Calculations on one Pt atom on free-standing pristine monolayer 1H-WSe2, at 4% biaxial tension with HSE06+rVV10 on r2SCAN+rVV10 geometries (remark: the same calculation in r2SCAN+rVV10 missed its lab check; the top is a crossing of two electronic states) yield an energy at the penetration transition state, referenced to the free atom of -1.88 eV.
Calculations on Cd adatom on free-standing graphene with a F-passivated six-atom pore (one ring missing), one F on each of the 6 rim atoms with r2SCAN+rVV10 (remark: this method missed its lab check) yield an energy at the penetration transition state, referenced to the free atom of 2.49 eV, a saddle-point energy for Cd permeation through the sheet, relative to bulk Cd of 3.82 eV and an energy of the penetration transition state referenced to the adatom on the pristine sheet of 2.66 eV.